Simulation summary

GGA-PBEsol run on tetragonal Ni₃Mn (No. 139), neutral antisite Ni on the Mn sublattice (NiMn), simulation box of 32 atoms (remark: not the ground state) finished: electronic DOS in a window of about ±0.4 eV centered on the Fermi energy = 1.543 states/eV per atom, spin polarization near the Fermi level = 3.29 %, net spin magnetisation per cell = 30.83 μB, largest atomic spin magnetic moment = 2.856 μB
r2SCAN+D3(BJ) run on triclinic C₁₄N₂H₆SeS (No. 1) finished: maximum zone-centre vibrational frequency of the computational cell = 3212 cm-1, C₇NH₃S–C₇NH₃Se mixing energy (P1 endmembers as reference) = 0.481 meV/atom
MACE-MPA-0+D3(BJ) (machine-learned potential) run on hexagonal Ag₃Ca₃As₂P (No. 189) finished: ΘD (elastic) = 331.5 K
GGA-PBEsol run on (100)-oriented tetragonal Mn₂YbGe₂ surface (No. 139), film thickness 5.8 Å finished: surface energy per unit area = 1.8 J/m^2
r2SCAN+rVV10 run on CdSnWO6 (P42nm), (100) surface, 9.7 Å film finished: surface energy per unit area = 1.2 J/m^2
GGA-PBEsol run on trigonal Sn₆InAu₅ (No. 164), Zn dopant on a Sn site (ZnSn) (site 3 of 3), 1 in every 18 substituted finished: unit-cell edge length a = 4.233 Å, c = 18.21 Å, average distance from the impurity site to the 6 nearest atoms = 2.730 Å, relative change in volume per atom = -1.310 %
GGA-PBEsol run on (11-20)-oriented rhombohedral Zn₂MgSr surface (No. 166), film thickness 4.6 Å finished: electronic DOS in a window of about ±0.2 eV centered on the Fermi energy = 0.920 states/eV per atom
r²SCAN run on triclinic Y₆P₃TeSe₂ (No. 2), Br dopant on a Se site (BrSe), 1 in every 6 substituted finished: unit-cell edge length a = 4.060 Å, lattice parameter b = 8.298 Å, c = 9.236 Å, average distance from the impurity site to the 6 nearest atoms = 3.111 Å, relative change in volume per atom = 0.501 %
BEEF-vdW run on (11-20)-oriented trigonal NiCo₂Hf₃Si₃ surface (No. 156), film thickness 3.9 Å finished: electronic DOS in a window of about ±0.2 eV centered on the Fermi energy = 0.747 states/eV per atom
GGA-PBEsol run on orthorhombic Pt₂ZrMg₃ (No. 26), neutral antisite Mg on the Pt sublattice (MgPt) (next to 5 Mg and 4 Zr), 24-atom supercell, elemental reference states finished: ΔEf = 2.9 eV
MACE-MPA-0 (machine-learned potential) run on hexagonal Y₄SnC₂Bi (No. 187) finished: lowest zone-center optical phonon frequency (negative if imaginary) = 33.77 cm-1
HSE run on copper aluminate spinel, Ag dopant on a Cu site (AgCu), 1 in every 4 substituted (remark: doubtful: this method may have relaxed the cell to another structure than the given one) finished: electronic DOS in a window of about ±0.4 eV centered on the Fermi energy = 0.003 states/eV per atom
PET-OMat-S (machine-learned potential) run on MgCd2Sc3Ta3 (Fmm2) finished: bulk elastic modulus = 81 GPa
r²SCAN run on TiAu2 (I4/mmm), (101) surface, 15.8 Å film finished: theoretical band gap = 0.0 eV
PET-OMat-S+D3(BJ) (machine-learned potential) run on monoclinic WCl₃Br (No. 12), I dopant on a Br site (IBr), 1 in every 6 substituted (remark: doubtful) finished: substitutional energy = 0.5 eV
HSE run on (11-20)-oriented hexagonal MoCoP₂ surface (No. 194), film thickness 8.2 Å finished: electronic DOS in a window of about ±0.2 eV centered on the Fermi energy = 0.409 states/eV per atom